First-principles data

[ωB97X-D3(BJ)] ligand-exchange reaction (cod)Pt(CH3)2 + AlH(CH3)2 → (cod)PtH(CH3) + Al(CH3)3 in the gas phase, cod: 1,5-cyclooctadiene: distance between the Pt and C atoms of the reacting bond in the first reactant = 2.06 Å, Pt–C Mayer bond order in the first reactant (reacting bond) = 0.93, Hirshfeld charge of Pt in the first reactant = 0.36 e, R_Al–H (reacting bond in reactant 2) = 1.59 Å, MBO(Al–H) for the reacting bond in the second reactant = 0.94, Hirshfeld charge on Al in the second reactant = 0.55 e
[ωB97X-D3(BJ)] gas-phase ligand-exchange pathway from Pt(CH2CHCH2)2 + SiH3N(CH3)2 to Pt(CH2CHCH2)(N(CH3)2) + SiH3CH2CHCH2: distance between the Pt and C atoms of the reacting bond in the first reactant = 2.11 Å, Pt–C Mayer bond order in the first reactant (reacting bond) = 1.77, Hirshfeld charge of Pt in the first reactant = 0.27 e, R_Si–N (reacting bond in reactant 2) = 1.72 Å, MBO(Si–N) for the reacting bond in the second reactant = 1.11, Hirshfeld charge on Si in the second reactant = 0.34 e
[ωB97X-D3(BJ)] the reactant complex of the gas-phase protolysis Pt(CH3)CpF2 + HF → PtCpF3 + CH4, singlet: length of the Pt–C bond that is cleaved in the reaction = 2.04 Å, MBO(Pt–C) for the bond broken during the reaction = 0.91, length of the H–F bond that is cleaved in the reaction = 0.97 Å, MBO(H–F) for the bond broken during the reaction = 0.84, Pt–F distance (bond formed in the reaction) = 3.45 Å, Mayer bond order of the Pt–F bond formed in the reaction = 0.04
[ωB97X-D3(BJ)] gas-phase ligand exchange Pt(CH3)2(cod) + Al(N(CH3)2)3 → Pt(N(CH3)2)(CH3)(cod) + Al(N(CH3)2)2(CH3), cod: 1,5-cyclooctadiene: distance between the Pt and C atoms of the reacting bond in the first reactant = 2.06 Å, Pt–C Mayer bond order in the first reactant (reacting bond) = 0.93, Hirshfeld charge of Pt in the first reactant = 0.36 e, R_Al–N (reacting bond in reactant 2) = 1.78 Å, MBO(Al–N) for the reacting bond in the second reactant = 1.11, Hirshfeld charge on Al in the second reactant = 0.58 e
[ωB97X-D3(BJ)] transition state of the gas-phase protolysis Pt(CH3)2(cod) + CH3SH → Pt(CH3S)(CH3)(cod) + CH4, singlet path; cod: 1,5-cyclooctadiene: bond-breaking Pt···C distance = 2.29 Å, Mayer bond order of the breaking Pt–C bond = 0.60, bond-breaking H···S distance = 1.64 Å, Mayer bond order of the breaking H–S bond = 0.48, interatomic distance R(Pt-S) of the incipient bond = 2.63 Å, Mayer bond index for the forming Pt-S bond = 0.37
[ωB97X-D3(BJ)] gas-phase ligand exchange PtH2(MeCp)(CH3) + BH3 → PtH3(MeCp) + BH2CH3: distance between the Pt and C atoms of the reacting bond in the first reactant = 2.06 Å, Pt–C Mayer bond order in the first reactant (reacting bond) = 0.91, Hirshfeld charge of Pt in the first reactant = 0.34 e, R_B–H (reacting bond in reactant 2) = 1.20 Å, MBO(B–H) for the reacting bond in the second reactant = 0.98, Hirshfeld charge on B in the second reactant = 0.18 e
[ωB97X-D3(BJ)] gas-phase reaction Pt(CH2CHCH2)2 + HBr → Pt(CH2CHCH2)Br + CH3CHCH2: distance between the Pt and C atoms of the reacting bond in the first reactant = 2.11 Å, Pt–C Mayer bond order in the first reactant (reacting bond) = 1.77, Hirshfeld charge of Pt in the first reactant = 0.27 e, R_H–Br (reacting bond in reactant 2) = 1.42 Å, MBO(H–Br) for the reacting bond in the second reactant = 0.99